Simulation summary

r2SCAN+SOC gives intermetallic LaCdIn5 (space group P4/mmm) a formation energy per atom of -0.32 eV/atom.
r2SCAN gives intermetallic Co7Sn (space group Fm-3m) a bulk modulus B of 174 GPa.
vdW-DF-cx gives MgSnGeO5 (space group C2/c) a CBM effective mass of 0.29 m₀.
PBEsol gives CsRbAg2SSe (space group Amm2) a theoretical band-gap energy of 1.71 eV.